cubic Zr2C (space group Fd-3m), (111) surface, ending in C over 4 Zr | DFT-r2SCAN | vacuum work function: 4.71 eV